{"formula": "wurtzite aluminum nitride", "case": "N interstitial (N_{i}), net spin 0 μB at charge +3 and 1 μB at charge +2", "xc": "DFT (r2SCAN)", "remark": "one charge would lose its carrier to a band; one vibration describes it poorly; such values missed their lab check", "Huang–Rhys factor in charge state +3, starting from the geometry of charge state +2": 9.2, "effective vibrational energy ħΩ of the charge +3 state along the +3/+2 configuration coordinate [meV]": 72, "Huang–Rhys factor in charge state +2, starting from the geometry of charge state +3": 18, "effective vibrational energy ħΩ of the charge +2 state along the +3/+2 configuration coordinate [meV]": 80}